Calculated properties

crystal  case  theory  result
[CrCl(H₂O)₅]²⁺ dissolved in water  six-coordinate octahedral, total spin 3/2  ωB97M-V/SMD//B3LYP-D4 with no outer waters  Cr–Cl Wiberg bond index 0.66; minimum Cr–water Wiberg bond order 0.29; maximum Cr–OH₂ Wiberg bond index 0.35
aqueous [CrCl(OH)3(H2O)2]⁻  octahedral, quartet  ωB97M-V/SMD//B3LYP-D4 with no outer waters  Cr–Cl Wiberg bond index 0.36; minimum Cr–OH Wiberg bond order 0.54; maximum Cr–OH Wiberg bond index 0.57; Cr–OH₂ bond order (Wiberg) 0.21
aqueous [CrCl(OH)(H2O)4]⁺  octahedral, quartet  ωB97M-V/SMD//B3LYP-D4 with no outer waters  Cr–Cl Wiberg bond index 0.58; bond order between chromium and coordinated OH⁻ from Wiberg analysis 0.69; minimum Cr–water Wiberg bond order 0.24; maximum Cr–OH₂ Wiberg bond index 0.32